DFT results

- SiO₂/Si(001) stack, Si atom (bonded to 1 H at 1.69 Å and 4 Si at 2.34 to 2.54 Å; bonded to the added H; 8.0 Å into the Si from the other interface) at interstitial H (charge -1; 8.9 Å into the Si from the interface) in a stack: r²SCAN ΔSCF on HSE06 geometries (remark: atoms' shifts narrowly missed their lab check; one small model of the interface; the frozen core made Si's shifts 12% too large in test molecules) Si 2p binding energy shift with respect to the average in the interior of defect-free silicon -0.45 eV
- nitrided SiO2 on 4H-SiC(11-20), Si atom (bonded to 1 H at 1.49 Å and 4 O at 1.67 to 1.75 Å; bonded to the added H; 3.5 Å into the amorphous SiO2 from the interface) at interstitial H (charge -1; 3.5 Å into the amorphous SiO2 from the interface) in a stack: PBEsol ΔSCF on HSE06 geometries (remark: atoms' shifts narrowly missed their lab check; one small model of the interface; the frozen core made Si's shifts 12% too large in test molecules) Si 2p core-level shift relative to the same atom in the defect-free structure -2.18 eV, Si 2p initial-state shift referenced to the same atom without the defect -1.94 eV, screening part of the defect-induced Si 2p core-level shift (same atom, with vs. without the defect) -0.24 eV
- amorphous InGaZnO₄ capped with amorphous SiO₂, Si atom (bonded to 4 O at 1.57 to 1.77 Å; 2.8 Å from the defect's centre; 4.6 Å into the amorphous SiO2 from the interface) at an O vacancy (charge +2; 3.2 Å into the amorphous SiO2 from the interface) in a stack: PBEsol ΔSCF on HSE06 geometries (remark: atoms' shifts narrowly missed their lab check; one small model of the interface; includes a wider rearrangement of the stack; atoms move off their sites; the frozen core made Si's shifts 12% too large in test molecules; not converged with the cell's size) silicon 2p binding energy minus its average over the interior of the amorphous SiO₂ lacking the defect 1.80 eV, Si 2p ΔBE (initial-state part, ref. mean BE inside a-SiO₂ without the defect) 1.99 eV
- SiO₂/Si₃N₄ stack, Si atom (bonded to 4 N at 1.69 to 1.90 Å; 4.9 Å from the defect's centre; 2.4 Å into the amorphous Si3N4 from the interface) at a Si dangling bond (backed by three N) with Al in place of the Si (charge 0; 1.8 Å into the amorphous Si3N4 from the interface) in a stack: r²SCAN ΔSCF on HSE06 geometries (remark: atoms' shifts narrowly missed their lab check; one small model of the interface; the frozen core made Si's shifts 12% too large in test molecules) silicon 2p binding energy minus its average over the interior of the amorphous Si₃N₄ lacking the defect 0.95 eV
- HfO₂/SiO₂ on strained Si₀.₇₅Ge₀.₂₅(001) with the in-plane lattice constant of Si, Si atom (bonded to 1 O at 1.69 Å, 1 S at 2.04 Å, 1 Si at 2.31 Å and 1 Ge at 2.32 Å; bonded to the added S; 0.7 Å into the Si0.75Ge0.25 from the Si0.75Ge0.25/SiO2 interface at the channel's upper face) at a Si dangling bond (backed by one Ge, one O and one Si) with added S (charge -1; 0.2 Å into the Si0.75Ge0.25 from the Si0.75Ge0.25/SiO2 interface at the channel's upper face) in a stack: r²SCAN ΔSCF on HSE06 geometries (remark: atoms' shifts narrowly missed their lab check; one small model of the interface; the alloy is an ordered stand-in; the frozen core made Si's shifts 12% too large in test molecules) E_B(Si 2p) − ⟨E_B⟩(Si 2p inside defect-free Si₀.₇₅Ge₀.₂₅) 0.35 eV
- m-HfO₂(001) on a-SiO₂, Si atom (bonded to 3 O at 1.63 to 1.66 Å and 1 Si at 2.47 Å; 1.4 Å from the defect's centre; 5.7 Å into the amorphous SiO2 from the interface) at an O vacancy (charge 0; 4.9 Å into the amorphous SiO2 from the interface) in a stack: r²SCAN ΔSCF on HSE06 geometries (remark: atoms' shifts narrowly missed their lab check; one small model of the interface; the frozen core made Si's shifts 12% too large in test molecules) silicon 2p binding energy minus its average over the interior of the amorphous SiO₂ lacking the defect -0.48 eV
- Si₃N₄/Al₀.₂₅Ga₀.₇₅N structure with polar interfaces, Si atom (bonded to 4 N at 1.68 to 1.85 Å; 2.4 Å from the defect's centre; 1.6 Å into the amorphous Si3N4 from the interface at the N face (000-1) of Al0.25Ga0.75N) at an N vacancy (charge +3; 0.8 Å into the Al0.25Ga0.75N from the interface at the N face (000-1) of Al0.25Ga0.75N) in a stack: r²SCAN ΔSCF on HSE06 geometries (remark: atoms' shifts narrowly missed their lab check; one small model of the interface; a final state kept from drawing electrons into an empty level; the frozen core made Si's shifts 12% too large in test molecules) silicon 2p binding energy minus its average over the interior of the amorphous Si₃N₄ lacking the defect 1.63 eV